Computed values

* niobium molybdenum silicide (NbMoSi) [P-62m, #189]: PET-OMat-S (machine-learned potential) Voigt–Reuss–Hill shear modulus 111.7 GPa, Young's modulus (Voigt–Reuss–Hill average) 284.2 GPa, C11 361.1 GPa, C12 137.5 GPa, C13 146.7 GPa, C33 299.2 GPa
* niobium molybdenum germanide (NbMoGe4) [C2/m, #12]: GGA-PBEsol Debye temperature derived from elastic moduli 513.7 K
* Ta2Rh2In intermetallic [I4/mmm, #139], (001) slab, 8.4 Å slab: GGA-PBEsol density of states within about 0.2 eV of the Fermi energy 1.121 states/eV per atom
* GaAl6BN8 [F-43m, #216], neutral point defect Va_{N} (next to 3 Al and 1 Ga), supercell of 32 atoms: HSE (remark: doubtful: the moment doesn't fit the electron count, so bands are partly filled on this k-mesh) calculated largest energy gap near the Fermi level 2.749 eV, calculated HOMO-LUMO gap 0.000 eV, net spin magnetic moment per cell 0.500 μ_B, maximum local spin moment 0.068 μ_B
* Ta3Nb8 intermetallic [C2/m, #12]: r²SCAN cell length a 13.58 Å, unit cell dimension b 4.671 Å, c lattice constant 7.216 Å, mass density 10.77 g cm⁻³, mean nearest-neighbour distance 2.836 Å, conventional unit cell angle β 120.0 °
* TaRhNiZn intermetallic [I-4m2, #119]: SOGGA (remark: doubtful: the average over energy may be far from the value at the Fermi level itself, and can even change the other way) density of states within about 0.4 eV of the Fermi energy 0.604 states/eV per atom
* ordered Hf0.5Ti3.5Mo3 [Pm, #6]: HISS calculated energy gap 0.0 eV
* magnesium zirconium antimonide (MgZrSb2) [P-3m1, #164], (10-10) slab, 7.1 Å slab: r²SCAN mean nearest-neighbour distance 2.872 Å, distance between the top and bottom atomic planes of the slab 5.955 Å, shortest interatomic distance d_min 2.863 Å